Simulation summary

| Compound | System | Functional | Remark | Result |
|---|---|---|---|---|
| N_O defect near the interface between amorphous HfO₂ and the amorphous InGa₃Zn₂O₈ beneath it | a-InGa₃Zn₂O₈ side of interface 1, d = 2.3 Å | HISS | one site in one model; the glass itself may hold the carrier; includes a wider rearrangement of the stack; the same calculation in HSE06 missed its lab check | 0/-1 trap level above the valence band edge of amorphous InGa₃Zn₂O₈ 3.49 eV |
| N_O defect near the interface between amorphous Al₂O₃ and the amorphous InGa₃Zn₂O₈ beneath it | a-InGa₃Zn₂O₈ side of interface 1, d = 0.2 Å | r²SCAN | one site in one model; the glass itself may hold the carrier; a nearby site is lower; a lower state of another sort isn't counted; includes a wider rearrangement of the stack; the same calculation in HSE06 missed its lab check | +3/+2 trap level above the valence band edge of amorphous InGa₃Zn₂O₈ 0.98 eV |